Computed values

cubic Y2O3 (Ia-3, #206), yttrium-site bismuth (Bi_Y), Y site, CN = 6 (O), d_avg = 2.28 Å, M = 1 μB (q = +1), 0 μB (q = 0) by DFT-HSE06 (remark: one charge is never the lowest (negative U); such values missed their lab check) → relaxation energy in charge state +1, from the equilibrium geometry of charge state 0 0.98 eV, electron–phonon coupling strength (Huang–Rhys factor) in charge state +1, from the geometry of charge state 0 17, energy of the effective phonon mode at charge +1, 1D configuration coordinate for the +1/0 transition 53 meV, relaxation energy in charge state 0, from the equilibrium geometry of charge state +1 1.08 eV, electron–phonon coupling strength (Huang–Rhys factor) in charge state 0, from the geometry of charge state +1 19, energy of the effective phonon mode at charge 0, 1D configuration coordinate for the +1/0 transition 53 meV
bare monoclinic HfO2(001), surface Hf atom (bonded to 6 O, and to F of the adsorbate; 1.1 Å below the adsorbate-free surface's top heavy atom; Hf-O 1.97 to 2.62 Å, Hf-adsorbate F 2.16 Å) beside reacted hexafluorobutadiene (split into C4F4 (on Hf and O) and 2 × F (on Hf)), coverage 0.95 per nm² by r²SCAN on r²SCAN+rVV10 geometries (remark: the surface is metastable, as it has a lower form; other products may be lower) → ground-state partial charge on Hf from Bader analysis 2.64 e, Bader charge on Hf in the core-hole state, including the charge of the hole 2.79 e
the reaction ScCp2Cl* → ScCpCl* + (Cp)* on Al/Sc-terminated Al3Sc(111) precovered with 5.4 C2H5 per nm², 2.03 nm² cell by RPBE//rev-vdW-DF2 (remark: the layer rearranges into a higher form than its reference, and a lower one may exist; DFT didn't follow the whole path; the reactant is unbound in this method, so this means little) → E_TS − E_IS, with the adsorbed reactant as initial state 3.70 eV
4H-SiC (P63mc), Mg on Si's site next to Sc on Si's site, 4H polytype, charge 0, spin 3/2, on the hexagonal site of Si and the quasi-cubic site of Si, about Cs symmetry by r²SCAN on HSE06 geometries (remark: the ground state is unsure) → net unpaired spin on all carbon atoms combined 2.75 electrons, net unpaired spin on all magnesium atoms combined 0.12 electrons, net unpaired spin on all scandium atoms combined 0.07 electrons, net unpaired spin on all silicon atoms combined 0.06 electrons
ZrHCpCl2 adsorbed on Al-terminated D023-ZrAl3(110) by rev-vdW-DF2 → nearest-neighbour Zr_ads–Al_surf distance 2.91 Å, nearest-neighbour Cl_ads–Al_surf distance 2.31 Å, nearest-neighbour H_ads–Al_surf distance 1.69 Å, largest Zr-C bond length inside the adsorbate 2.53 Å, length of the longest C-C bond within the adsorbed species 1.43 Å, largest Zr-Cl bond length inside the adsorbate 2.71 Å
orthorhombic Hf0.5Zr0.5O2 between TiN(111) electrodes with 5.6 more O per nm², Ti atom (bonded to 5 N at 2.04 to 2.14 Å; 2.2 Å from the defect's centre; 2.3 Å into the electrode from the electrode's outer plane that the polarization points towards) at an N vacancy (3.5 Å into the electrode from the electrode's outer plane that the polarization points towards) in a stack by r²SCAN ΔSCF (remark: atoms' shifts narrowly missed their lab check; one small model of the interface; the oxide has a head-to-head domain wall) → Ti 2p3/2 XPS peak position in binding energy (E_F = 0, calibrated to one measured peak) 454.87 eV, Ti 2p core-level shift relative to the mean binding energy inside the defect-free electrode -0.28 eV
reaction SiF(OH)2(CH3) + NH2OH → CH4 + SiF(OH)2(ONH2) in aqueous solution, 1 M undissociated species in pure water, implicit solvent only by LC-ωPBE-D3(BJ)/SMD//B3LYP-D4 (remark: checked against only a few measurements) → change in Gibbs energy on reaction at 25 °C -71.4 kJ mol⁻¹
amorphous GaZnO_x (Ga/Zn = 5/1), O atom (neighbours Ga at 1.86 Å (which has 4 O), Ga at 1.92 Å (5 O), Zn at 2.09 Å (5 O), Ga at 2.20 Å (6 O)), quenched, defect-free, sample ID 3, 1 eV broadening applied, energy calibrant: measured ZnO peak by LAK with a full core hole on r²SCAN geometries (remark: not checked against measurements; a learned potential made the glass) → X-ray absorption cross-section σ at O K-edge peak 1 of 4 1.19 Mb, peak absorption cross section at the oxygen K edge (2nd peak out of 4) 0.78 Mb, O K-edge NEXAFS cross section at the 3rd of 4 maxima 0.76 Mb, σ_abs at the 4th of 4 O K-edge maxima 0.41 Mb
cubic RuSi (Pm-3m, #221), vacancy-mediated migration of vanadium, substituting for Si, as a complex with a vacant Si site by RPBE on r²SCAN geometries (remark: not checked against measurements; a moment differs between the k-meshes; activation energies built on it missed their lab check) → barrier to long-range 3D migration 3.56 eV
gaseous SnFCl2, name: dichlorofluorotin by G0W0@ωB97X-D3(BJ)//ωB97X-D3(BJ) (remark: not checked against measurements) → negative of the energy of occupied level 13 relative to vacuum, counted from the highest, degenerate levels grouped 25.3 eV, negative of the energy of occupied level 14 relative to vacuum, counted from the highest, degenerate levels grouped 25.7 eV, negative of the energy of occupied level 15 relative to vacuum, counted from the highest, degenerate levels grouped 35.6 eV
reaction Ru(EtCp)(dmpd)* → Ru(CH3C(CH)CHC(CH2)CH3)(EtCp)* + H* on Ru(10-15) precovered with 5.9 CO per nm², 1.69 nm² cell, dmpd: 2,4-dimethylpentadienyl by rev-vdW-DF2 (remark: the barrier may be too high, as the path starts above the reactants' lowest state) → r(C···H) of the scissile bond in the transition structure 1.53 Å, magnitude of the imaginary frequency at the transition state in the rigid-slab approximation 825 cm⁻¹, transition-state net Bader charge of the adsorbate 0.29 e, zero-point energy contribution to the forward activation barrier 0.02 eV
the reaction BH3* → BH2* + H* on Ir(111) precovered with 1.9 hfac per nm², 1.61 nm² cell, hfac: hexafluoroacetylacetonate by RPBE//rev-vdW-DF2 (remark: no saddle was found on the path; the clean surface's cell may differ in width; the clean surface's value is doubtful) → ΔE_max of the proposed path (covered − clean surface, gas-phase reference) 0.48 eV